{"compound": "Ag3CuAl3", "space_group": "I4mm", "system": "(110) surface, 10.5 Å film", "method": "HISS", "remark": "doubtful: the k-mesh, or the interpolation on it, may be too coarse", "vacuum work function [eV]": 4.49}
{"compound": "Ru3Ir2NiAl2", "space_group": "P4/mmm", "system": "(110) surface, 3.9 Å film", "method": "DFT-r2SCAN", "vacuum work function [eV]": 4.89}
{"compound": "Y4RuPt3", "space_group": "P4/mmm, #123", "system": "(110) surface, 4.8 Å thick film", "method": "DFT-r2SCAN", "vacuum work function [eV]": 2.96}
{"compound": "SnPtO4", "space_group": "Cmmm", "system": "(010) surface, 6.6 Å film", "method": "DFT-r2SCAN", "remark": "doubtful", "vacuum work function [eV]": 6.42}
{"compound": "V3Cr5", "space_group": "P4/mmm", "system": "(110) surface, 6.1 Å film", "method": "DFT-r2SCAN", "vacuum work function [eV]": 4.89}
{"compound": "CaLa4Zn5", "space_group": "P4/mmm, #123", "system": "(110) surface, 10.4 Å thick film", "method": "r²SCAN+rVV10", "vacuum work function [eV]": 3.00}
{"compound": "ZrNiSi2", "space_group": "Cmcm", "system": "(001) surface, 3.8 Å film", "method": "DFT-HSE06", "vacuum work function [eV]": 4.69}
{"compound": "Li2AuSn2", "space_group": "I41/amd", "system": "(001) surface, 9.8 Å film", "method": "BEEF-vdW", "vacuum work function [eV]": 4.06}
{"compound": "Pt2Pd2Sn", "system": "(100)-oriented film, ~9 Å slab cut parallel to {100} of the tetragonal parent structure, with Ni occupying the outermost Pd sites", "method": "DFT-r2SCAN", "remark": "doubtful", "vacuum work function [eV]": 4.59}
{"compound": "InSn", "space_group": "P-6m2, #187", "system": "(11-20) surface, 14.6 Å thick film", "method": "DFT-HSE06", "remark": "doubtful: the cells may differ in a second way, such as a distortion that only some of them made, so their differences needn't come from the stated change", "vacuum work function [eV]": 4.08}
{"compound": "RuNi", "space_group": "P3m1, #156", "system": "(11-20) surface, 5.2 Å thick film", "method": "DFT-PBEsol", "vacuum work function [eV]": 4.55}
{"compound": "La2Sc", "space_group": "R32, #155", "system": "(10-10) surface, 3.6 Å thick film", "method": "DFT-PBEsol", "vacuum work function [eV]": 2.85}